[PBEsol on rescaled r2SCAN geometries (VASP)] Al3Sc [Pm-3m, cubic], Nb substituting for Sc at the (111) antiphase boundary, with a shift of 1/2[1-10], relative to its site in the bulk (remark: not checked against measurements; the reference site may not be converged): site energy (1.2 Å from the fault's middle, beside 11 Al and 1 Sc) = -0.402 eV, site energy (3.5 Å from the fault's middle, beside 12 Al) = -0.093 eV